Crystal, Space group, Case, Method, Remark, Formation energy [eV per atom]
Ca4 Cu1 Zn1, "P4/mmm, No. 123", -, optB88-vdW, -, -0.17
As4 In4 Mg1 Se1, "R3m, No. 160", -, PET-OMAD-S+D3(BJ) (machine-learned potential), -, -0.30
B4 Mg1 Y1, "P6/mmm, No. 191", superlattice period 1 + 1, HSE06 hybrid DFT, -, -0.33
Br4 Hg1 Pb1 Tl2, "C2/m, No. 12", -, PET-OMat-S (machine-learned potential), -, -0.90
O1 Te3 Zn4, "P-43m, No. 215", -, OFR2, -, -0.55
C1 In1 Lu1 Ti2, "P4/mmm, No. 123", -, r2SCAN meta-GGA, -, -0.61
S2 Se1 Sr4 Te1, "Pmmm, No. 47", -, DFT (PBEsol), -, -2.00
CdZnSe2, I-42d, -, SCAN+rVV10, -, -0.71
Al1 In3 O6, "P-6m2, No. 187", -, HSE06 hybrid DFT, -, -1.96
Al2 Ga1 N1 P2, "P3m1, No. 156", -, PET-OMAD-S (machine-learned potential), -, -0.48
Bi1 Cs3 O9 Ta2, "P-3m1, No. 164", -, HSE06 hybrid DFT, -, -1.89
Cd2 In1 K1 Te4, "I-42m, No. 121", -, r2SCAN meta-GGA, -, -0.63
Bi4 O4 S3, "Amm2, No. 38", -, DFT (PBEsol), -, -0.92
Cd1 Mg1 Te5 Zn3, "Imm2, No. 44", -, rSCAN, doubtful: it includes the strain energy of another functional's geometry, -0.64
Al1 Pd2, "C2/m, No. 12", -, PET-OMAD-S (machine-learned potential), -, -0.71
Ge3S2Se3Te, P3m1, -, rVV10, -, -0.12